Simulation summary

Q: What does HISS give for a regular C-C bond with added Cl near the interface of SiO2 on the polar faces of 4H-SiC (model 4) (1.1 Å into the 4H-SiC from interface 1, the Si face, (0001), of 4H-SiC against SiO2) (remark: one site in one model; shallow levels aren't counted; the passivant doesn't stay bonded at the defect; the defect moves or rebonds away from this site; its depth differs with its charge)?
A: The stable charge state at the VBM of 4H-SiC is 1 e and the q(EF = EC), 4H-SiC is -1 e.